Computed values

## rhombohedral Li6Cu8Zn15 (space group R-3m)
r²SCAN, from the optical spectrum results
free-carrier plasma frequency ωp: 7.61 eV

## cubic LiRu2As (space group Fm-3m)
r²SCAN, from the optical spectrum results
free-carrier plasma frequency ωp: 7.52 eV

## hexagonal NaLi2Cu2P2 (space group P63mc)
r²SCAN, from the optical spectrum results
free-carrier plasma frequency ωp: 4.25 eV

## rhombohedral AgHg2SbF6 (space group R-3)
r²SCAN+rVV10, from the optical spectrum results
free-carrier plasma frequency ωp: 4.38 eV

## cubic Sc2Rh6C (space group Fm-3m)
r²SCAN, from the optical spectrum results
free-carrier plasma frequency ωp: 5.18 eV

## orthorhombic KNa2Ni2N2 (space group Immm)
r²SCAN+rVV10, from the optical spectrum results
free-carrier plasma frequency ωp: 4.50 eV

## hexagonal InTaS2 (space group P63/mmc)
r²SCAN, from the optical spectrum results
free-carrier plasma frequency ωp: 4.02 eV

## ZrMo3 (space group Pm-3n)
r²SCAN+rVV10, from the optical spectrum results
free-carrier plasma frequency ωp: 4.12 eV

## orthorhombic Au4Sn5 (space group Imm2)
r²SCAN+rVV10, from the optical spectrum results
free-carrier plasma frequency ωp: 5.69 eV

## LiMgCdIn (space group I-4m2)
r²SCAN, from the optical spectrum results
free-carrier plasma frequency ωp: 7.34 eV

## hexagonal CsRb3Hg3 (space group P63/m)
r²SCAN, from the optical spectrum results
free-carrier plasma frequency ωp: 2.03 eV

## orthorhombic SrAu (space group Cmcm)
r²SCAN, from the optical spectrum results
free-carrier plasma frequency ωp: 4.45 eV